PBEsol + spin-orbit coupling + Landauer transport run on silicon-containing Σ = 5 (001) twist boundary in face-centred cubic Ir, substituting for Ir, 2.71 solute atoms per nm² (remark: the same calculation in r2SCAN missed its lab check on pure metals' clean boundaries; may not be converged) finished: impurity-induced excess boundary resistance (resistance × area) = 0.061 fΩ m², specific resistance (resistance × area) = 0.672 fΩ m², mean electron reflection probability = 56.4 %, Landauer conductance divided by cross-sectional area = 0.8386 ×10¹⁵ S/m²